First-principles data

bulk crystalline HfF₄ (C2/c), etch reaction HfF4(s) + CF3COOH(g) → HfF3(CF3COO)(g) + HF(g) | RPBE//r²SCAN+rVV10 (remark: only r2SCAN+rVV10 has a lab check's verdict) | ΔE_rxn per atom removed (overall reaction): 0.93 eV
bare Ru(0001), reaction [C5H6O2]H* + Hf(OtBu)4 → [C5H6O2]Hf(OtBu)3* + tBuOH (Hf(OtBu)4 = tetrakis(tert-butoxo)hafnium) at a full inhibitor layer of acetylacetone (enol) (bound by Hacac → C5H7O2* + ½ H2; 2.5 per nm²), less one molecule per cell,, 1.57 nm² cell, gas at 10 Pa | transition-state theory on r²SCAN+rVV10 (remark: not checked against measurements; an unconfirmed saddle; the separated products may be too high; with estimated vibrations) | log10 of the site-normalised net rate (s⁻¹) at 150 °C, parallel reactions not considered: 1.5 | log10 of the site-normalised net rate (s⁻¹) at 250 °C, parallel reactions not considered: 0.2 | log10 of the site-normalised net rate (s⁻¹) at 350 °C, parallel reactions not considered: -0.6
gas-phase reaction MoO2Br2 + Si(CH3)(OSiH3)3 → MoO(OSi(OSiH3)3)(CH3)Br2, second reactant: a molecular model of a methyl; surface modeled: a low-k organosilicate | r²SCAN-D4//ωB97X-D3(BJ) (remark: not checked against measurements) | 298 K reaction enthalpy: -24.6 kJ mol⁻¹
tetragonal WSi₂ (I4/mmm), free-standing (001) slab, 0.39 nm thick,, 3-atomic-layer slab, both surfaces Si-terminated, unrelaxed spacing of 1.29 Å to the subsurface W layer, T = 300 K, transport along [010] | r2SCAN (remark: not checked against measurements; a lower magnetic state may have been missed) | width-normalised ballistic conductance for a chemical potential shift of -0.2 eV: 7.37 G₀/nm | width-normalised ballistic conductance for a chemical potential shift of -0.1 eV: 8.03 G₀/nm | width-normalised ballistic conductance for a chemical potential shift of +0.1 eV: 7.45 G₀/nm | width-normalised ballistic conductance for a chemical potential shift of +0.2 eV: 7.69 G₀/nm
Si(100)-(2×1), with one F on each dimer atom, etch step (*Si)2(*SiF)Si• + F2(g) → (*Si)2(*SiF)SiF + F(g) (the dangling bond taking F from F2), 1.18 nm² cell | r²SCAN+rVV10 (remark: this method missed its lab check on barriers; no saddle was found; semilocal DFT tends to lower or remove radicals' barriers; the path was followed in a higher electronic state) | activation barrier from the start of the path: 0.00 eV
amorphous InGaZnO4 of low density (4.75 g/cm³), O atom (of those within 4 Å) whose 1s level changes most at an O vacancy (charge 0) | LAK ΔSCF on r²SCAN geometries (remark: not checked against measurements; a learned potential made the glass; some sites aren't minima in HSE06; some sites include a lasting rearrangement of the glass) | O 1s BE shift vs. the defect-free film's O mean (average of the 6 sites with 1 In, 1 Ga, and 1 Zn nearest neighbors): -0.32 eV
clean (111) facet of Cu, reaction [C8H17S]* + HfCp(NMe2)3 → NMe2* + [C8H17S]Hf(C5H5)(NMe2)2 (HfCp(NMe2)3 = (cyclopentadienyl)tris(dimethylamido)hafnium) at a full inhibitor layer of 1-octanethiol (bound by OctSH → C8H17S* + ½ H2; 6.1 per nm²), 1.48 nm² of surface per supercell | rev-vdW-DF2//r²SCAN+rVV10 (remark: not checked against measurements; a surface atom is drawn up, over an unknown barrier; an inhibitor lifts off the surface, over an unknown barrier; from a constrained structure, not a true saddle) | transition-state level, with the zero of energy at the separated reactants: 4.16 eV | transition-state energy relative to the adsorbed state: 4.63 eV
Rh interstitial in a-Ni₅₀Ta₅₀, geometry-optimized from the largest cavities, site average | RPBE on r²SCAN geometries (remark: the same calculation in r2SCAN missed its lab check; a learned potential made the glass; other atoms move most in some hops; single hops understate the barrier to diffusion) | lowest hopping barrier (single jump): 1.53 eV
amorphous Si3N4 with 4.3 NH2 and 4.3 NH per nm², reaction N-H* + Ru(tmm)(CO)3 → N-Ru(CO)3(tmm·H)* (Ru(tmm)(CO)3 = tricarbonyl(trimethylenemethane)ruthenium) at a full inhibitor layer of 2,2,6,6-tetramethyl-3,5-heptanedione (enol) (bound by Hthd + NH2* → C11H19O2* + NH3; 1.7 per nm²), less one molecule per cell,, 1.16 nm² cell, gas at 10 Pa | transition-state theory on ωB97M-V//r²SCAN+rVV10 (remark: not checked against measurements; from a constrained structure, not a true saddle; its edge-sharing tetrahedra may be unusually reactive; one patch of a glass that a learned potential made; the product can fall back, so it assumes a further step that takes 1 s; the reference layer relaxed to a lower form; the slab has a lower form; the true top may be higher; with estimated vibrations) | log10 of the site-normalised net rate (s⁻¹) at 150 °C, parallel reactions not considered: -10.4 | log10 of the site-normalised net rate (s⁻¹) at 250 °C, parallel reactions not considered: -11.0 | log10 of the site-normalised net rate (s⁻¹) at 350 °C, parallel reactions not considered: -11.4
cubic Mo (Im-3m), exchange of a solute Zr atom with a neighboring Mo vacancy, hop length 2.73 Å, hop vector (0.5, 0.5, 0.5) in units of the lattice vectors a, b, c | r2SCAN (remark: not checked against measurements) | activation barrier for the jump: 0.85 eV
zinc-blende GaAs (F-43m), interstitial H, charge +1, C3v symmetry, local vibrational mode: the highest of 2, mainly a stretch of As-H | r2SCAN | KE(defect H)/KE(mode): 0.99 | tilt of the defect H atom's oscillation direction away from ⟨111⟩: 0 deg
Cl on O's site in amorphous In-Ga-Zn oxide (In:Ga:Zn = 1:2:1), at an O site originally bonded to Ga at 1.84 Å, Ga at 1.87 Å, Zn at 2.33 Å | HISS (remark: a learned potential made the glass; not checked against measurements; one site in one model) | (+1/−1) CTL below the CBM: -0.68 eV
gas-phase dissociative ionization e⁻ + MgH(vinyl) → Mg(vinyl)⁺ + H + 2 e⁻ | CCSD(T)//ωB97X-D3(BJ) (remark: not checked against measurements) | thermodynamic threshold (T = 0 K): 9.67 eV
gaseous Sn(SMe)4, name: tetrakis(methanethiolato)tin | ωB97X-D3(BJ) | Sn(center)–S(ligand) distance: 2.364 Å | minimum S-Sn-S angle: 107 deg | widest S–Sn–S angle: 111 deg
gas-phase DEA channel CHF=CF + e⁻ → C₂F₂⁻ + H, parent molecule: 1,2-difluorovinyl radical | B2GP-PLYP-D3(BJ)//ωB97X-D3(BJ) (remark: not checked against measurements) | thermodynamic threshold (T = 0 K): 2.07 eV
metal-insulator-metal stack of monoclinic (010) ZrO₂ with (001) TiN electrodes and an additional oxygen dose of 5.5 × 10¹⁴ atoms/cm², O atom (bonded to 1 Ti at 1.85 Å and 2 Zr at 2.11 to 2.29 Å; 1.1 Å from the defect's centre; 2.0 Å into the monoclinic ZrO2(010) from the electrode's outer plane) at an O vacancy (2.0 Å into the monoclinic ZrO2(010) from the electrode's outer plane) in a stack | LAK ΔSCF on r²SCAN geometries (remark: atoms' shifts narrowly missed their lab check; one small model of the interface; includes a wider rearrangement of the stack; atoms move off their sites; the defect has rebonded away from its first site; the shift's zero is unsure by a few tenths of an eV) | O 1s core-level shift relative to the mean binding energy 3 to 5.5 Å from the metal in defect-free monoclinic ZrO₂(010): -0.42 eV
tetragonal Hf₂Si (I4/mcm), exchange of a host Hf atom with a neighboring Hf vacancy, hop length 3.3 Å, hop vector (-0.31, 0, -0.5) in units of the lattice vectors a, b, c | PBEsol (remark: not checked against measurements) | activation barrier for the jump: 3.05 eV
amorphous oxide of In and Zn in the atomic ratio 1:3, O atom (bonded to 1 In and 3 Zn; 2.84 Å from the defect) at an O vacancy (charge 0; the missing O was bonded to 1 In and 3 Zn; nearest metals Zn at 1.7 Å, In at 1.9 Å, Zn at 2.1 Å, Zn at 2.4 Å and Zn at 3.2 Å) | r2SCAN (remark: such values missed their lab check; a learned potential made the glass; it may ionize in a larger cell) | ¹⁷O quadrupolar coupling constant C_Q: 2.44 MHz | asymmetry parameter η of the electric field gradient tensor: 0.15
(010) YF₃ surface, reaction Y(hfac)* + 2 F* → Y vacancy + YF2(hfac)(g) at a top Y atom (originally bonded to 8 F), periodic surface cell, 1.66 nm² in area | r²SCAN+rVV10 (remark: not checked against measurements) | energy required for desorption of the etch product: 6.05 eV
Hf₀.₅Zr₀.₅O₂:Sn (polar orthorhombic, Pca2_1) with Sn on 6.25% of cation sites and 3.12% of O sites vacant, the vacancies uncompensated, unstressed, one Hf₁₅Zr₁₅Sn₂O₆₂ SQS, uniform polarization inversion, polar → tetragonal → reversed polar | r²SCAN+rVV10 (remark: not checked against measurements; the tetragonal structure is distorted) | energy barrier to polarisation reversal, ΔE_b: 64.4 meV per formula unit | energy difference between the reversed and initial states at fixed dopant positions: 59.5 meV per formula unit | P_s along c (ΔP/2): 44.0 μC/cm²
SiClCH₃* → CH₃* + SiCl* on Si-terminated tetragonal MoSi₂(112) | rev-vdW-DF2 | C-Si bond length in the transition state (breaking bond): 2.14 Å | TS imaginary mode frequency with a frozen slab (absolute value): 164 1/cm | transition-state net Bader charge of the adsorbate: -0.32 e | ZPE correction to the forward barrier: -0.05 eV
freestanding (101)-oriented ZrO₂ thin film 8 cation layers thick, cut from the ferroelectric orthorhombic Pca2_1 phase, polar axis c, with 1 × (3 O replaced by 2 N) on each face per 37 Å² cell, faces named by its polarization as cut | r²SCAN+rVV10 (remark: not checked against measurements; the film left that phase as it relaxed, and what it became depends on the search) | excess normal force per unit width per face along the 5.06 Å cell edge (positive in tension): -4.17 N/m | excess stress per surface transverse to the 5.06 Å cell edge (positive values tensile): 3.72 N/m | magnitude of the shear component of the excess stress per face along the 5.06 Å axis: 0.13 N/m
Mo(CO)6 adsorbed on fluorinated monoclinic HfO2(-111), with 18.3 F per nm², coverage 0.76 per nm², intact | HSE06-D3//r²SCAN+rVV10 (remark: not checked against measurements; the surface is metastable, as it has a lower form; a bond of the surface opens) | ΔE_ads (negative means binding): -0.80 eV
cubic NiAl (Pm-3m), O interstitial, in equilibrium with O₂ at 1 bar, compound phases excluded | RPBE on rescaled r²SCAN geometries (remark: not checked against measurements) | log10 of the oxygen solubility (atoms per host atom) at 800 °C: -2.3